Simulation summary

K2BaMnV2O8 (space group P-3m1), +1% biaxial strain in the (11-20) plane; r²SCAN; strain normal to the (11-20) plane -0.694 %
GaIn2La3 (space group P-3m1), -0.8% biaxial strain in the (11-20) plane; r²SCAN; strain normal to the (11-20) plane 0.513 %
Co8NiAg (space group P3m1), +3% biaxial strain in the (11-20) plane; PBEsol; strain normal to the (11-20) plane -1.955 %
Ti3Si5C8 (space group P3m1), -1% biaxial strain in the (11-20) plane; HSE06; strain normal to the (11-20) plane 0.590 %
Ga7P4Sb3 (space group R3m), +1.5% biaxial strain in the (11-20) plane; r²SCAN; strain normal to the (11-20) plane -0.808 %
Ti6O (space group P-31m), -3.6% biaxial strain in the (11-20) plane; r²SCAN; strain normal to the (11-20) plane 3.219 %
ordered Mg0.125Hg0.875S0.5Se0.5 (space group P3m1), +2.4% biaxial strain in the (11-20) plane; r²SCAN; strain normal to the (11-20) plane -2.650 %
hexagonal MoP, -2% biaxial strain in the (11-20) plane; r²SCAN; strain normal to the (11-20) plane 1.679 %
Au2Nb (space group P6/mmm), -1.5% biaxial strain in the (11-20) plane; r²SCAN; strain normal to the (11-20) plane 1.221 %
Al3Co2W3 (space group P-62m), -2.4% biaxial strain in the (11-20) plane; r²SCAN; strain normal to the (11-20) plane 3.642 %
In3CuAg4 (space group P3m1), +0.8% biaxial strain in the (11-20) plane; r²SCAN; strain normal to the (11-20) plane -0.865 %
In3Ga3P2As4 (space group P3m1), +2.4% biaxial strain in the (11-20) plane; r²SCAN; strain normal to the (11-20) plane -1.302 %
InAlGa4N6 (space group R3), +1% biaxial strain in the (11-20) plane; HSE06; strain normal to the (11-20) plane -0.703 %
Ti3GeN2 (space group P6_3/mmc), -1.5% biaxial strain in the (11-20) plane; r²SCAN; strain normal to the (11-20) plane 1.123 %
hexagonal NiSrO3, +1.6% biaxial strain in the (11-20) plane; HSE06; strain normal to the (11-20) plane -0.794 %
Sn3Ge2Si7 (space group P3m1), -1% biaxial strain in the (11-20) plane; r²SCAN; strain normal to the (11-20) plane 0.516 %
SnCr2NiO6 (space group R3), +0.75% biaxial strain in the (11-20) plane; r²SCAN; strain normal to the (11-20) plane -0.638 %
SrNa2Se2 (space group P-3m1), -1% biaxial strain in the (11-20) plane; HSE06; strain normal to the (11-20) plane 0.701 %
Al2CuNi3 (space group P3m1), +2.4% biaxial strain in the (11-20) plane; r²SCAN; strain normal to the (11-20) plane -1.762 %
Zr3Pt2NiGe3 (space group P3m1), +1% biaxial strain in the (11-20) plane; HSE06; strain normal to the (11-20) plane -0.794 %
Zr6Ge2N (space group P-31m), +1% biaxial strain in the (11-20) plane; r²SCAN; strain normal to the (11-20) plane -0.985 %
alpha-Ti, +1% biaxial strain in the (11-20) plane; r²SCAN; strain normal to the (11-20) plane -0.814 %
Fe5Ge (space group P-3m1), -0.5% biaxial strain in the (11-20) plane; PBEsol; strain normal to the (11-20) plane 0.361 %
corundum-type Mg4Ta2O9 (space group P-3c1), +1% biaxial strain in the (11-20) plane; PBEsol; strain normal to the (11-20) plane -0.725 %